Mn4RhAu3 (I4/mmm); SevenNet-0 (machine-learned potential) (remark: not the ground state; without LO-TO splitting); highest phonon wavenumber at q = 0 (without LO–TO splitting) 190 1/cm
diiron phosphide (I4/mcm); SevenNet-l3i5 (machine-learned potential) (remark: without LO-TO splitting); highest phonon wavenumber at q = 0 (without LO–TO splitting) 495 1/cm
EuAg5 (F-43m); MACE-MPA-0 (machine-learned potential) (remark: without LO-TO splitting); highest phonon wavenumber at q = 0 (without LO–TO splitting) 193 1/cm
NaYOsH6 (F-43m); r2SCAN (remark: without LO-TO splitting); highest phonon wavenumber at q = 0 (without LO–TO splitting) 2004 1/cm
In2SnI4 (C2/m), 0.5 GPa; PBEsol (remark: without LO-TO splitting); highest phonon wavenumber at q = 0 (without LO–TO splitting) 111 1/cm
Ca2CdSO6 (R-3); r2SCAN (remark: without LO-TO splitting); highest phonon wavenumber at q = 0 (without LO–TO splitting) 764 1/cm
B19 MoRh (Pmma), +3% shear, axes [100] and [001]; PET-MAD-S 1.6 (machine-learned potential) (remark: without LO-TO splitting); highest phonon wavenumber at q = 0 (without LO–TO splitting) 221 1/cm
Zr3N2 (R-3m), 3 GPa; PBEsol (remark: without LO-TO splitting); highest phonon wavenumber at q = 0 (without LO–TO splitting) 505 1/cm